Calculated properties

With r²SCAN, we obtain for a two-dimensional structure of GeSe (germanium(II) selenide) (uniaxial Δa/a0 = +2.25% at fixed transverse dimensions, with a the shortest lattice vector) an IP of 4.58 eV.
With PBEsol, we obtain for CdSnO3 (cadmium metastannate) in C2/m, no. 12 (-3.6% (001) biaxial strain, out-of-plane dimension fixed) a conduction-band effective mass of 0.15 m_0.
With PBE, we obtain for HfSi (hafnium monosilicide) in Cmmm, no. 65 (same cell size and shape as TiSi) an average DOS within approximately ±0.2 eV of the Fermi level of 0.326 states/eV per atom and a mean Fermi speed of 6.871 10⁵ m/s.
Calculations on α-cristobalite silicon(IV) oxide (-1% axial strain in the [001] direction) with SevenNet-0 (machine-learned potential) yield a strain energy per atom of 0.198 meV/atom and a σ_uniaxial (tensile > 0) of -0.409 GPa.
With PBE, we obtain for PbZrO3 (lead zirconium oxide) in I4/m, no. 87 (same cell size and shape as PbTiO3) a conduction-band effective mass of 0.34 m_0.
Calculations on Ti5SnN6 in C2/m, no. 12 (+4.5% (001) biaxial strain, out-of-plane dimension fixed) with PET-MAD-S 1.6 (machine-learned potential) yield a strain energy per atom of 69.83 meV/atom and an average in-plane stress (tensile positive) of 22.48 GPa.
Calculations on TaNbSe8 in P422, no. 89 ((001) in-plane biaxial strain of +2.4%) with PBEsol yield a calculated E_gap of 0.00 eV.
With SevenNet-0 (machine-learned potential), we obtain for Co3NiSi8 in C2/m, no. 12 ((001) in-plane biaxial strain of -1%) a strain energy per atom of 0.538 meV/atom and an average in-plane stress (tensile positive) of -0.663 GPa.
Calculations on NdOCl in Cmme (+2% uniaxial strain along [100]) with PBE yield a largest single-site spin moment (m_max) of 2.826 Bohr magnetons, a strain energy per atom of 2.468 meV/atom and a σ_uniaxial (tensile > 0) of 2.218 GPa.
With PBE, we obtain for Ag2PdBr4 in P4/mmm, no. 123 (same cell size and shape as K2PdBr4) a calculated E_gap of 0.76 eV.
Calculations on rock-salt neodymium monosulfide (-1.2% axial strain in the [001] direction) with PBE yield a lowest optical phonon frequency at Γ (imaginary shown as negative) of 240.0 cm-1.
With LDA, we obtain for CdZn2O3 in Cm, no. 8 (+2.25% axial strain in the [100] direction) (remark: doubtful: the gap is so narrow that the bands may be crossed or inverted) a calculated E_gap of 0.13 eV.